Calculated properties

crystal  symmetry  system  functional  remark  result
TiFeRuSi (titanium iron ruthenium silicide)  F$\bar{4}$3m  -  r2SCAN  signs depend on the cell's orientation  optical-phonon contribution to the Pockels tensor element r$_{41}$ -0.17 pm/V
MnInCr$_2$O$_6$ (manganese indium chromium oxide)  P1  at 300 K  r2SCAN+U  -  force from third-order IFCs as % of that from second-order IFCs at classical thermal displacements 15; four-phonon percentage of the total scattering rate of heat-carrying phonons 2; percent of lattice heat conduction due to interband phonon tunneling 3
intermetallic Ta$_2$Ru$_3$Sn$_2$  R3m  at 300 K  r2SCAN  -  phonon frequency below which 50% of the heat is carried for a grain size of 100 nm 86 1/cm; phonon frequency below which 90% of the heat is carried for a grain size of 100 nm 168 1/cm
Sr$_2$FeO$_3$ (strontium iron oxide)  Immm  -  r2SCAN+U  -  gravimetric heat capacity at constant volume (298 K) 0.463 kJ/(kg K)